DFT results

At the r²SCAN + a Boltzmann size-effect model level, breithauptite (NiSb) (P63/mmc) ((0001) top surface, current in that plane and perpendicular to [11-20], single crystal with fully diffuse surfaces) (remark: not checked against measurements; its bulk resistivity comes from a calculation that missed its lab check) shows a thin-film resistivity at 295 K and 5 nm thickness of 22.2 μΩ cm, a thin-film resistivity at 295 K and 10 nm thickness of 15.0 μΩ cm and a thin-film resistivity at 295 K and 20 nm thickness of 11.2 μΩ cm.
At the RPBE//rev-vdW-DF2 level, the elementary step *Ru(acac)2 → *Ru(acac) + *acac on the Ru(10-15) facet (acac: acetylacetonate) (remark: this method puts whole depositions too far uphill) shows a reaction energy with each species adsorbed separately of -0.72 eV.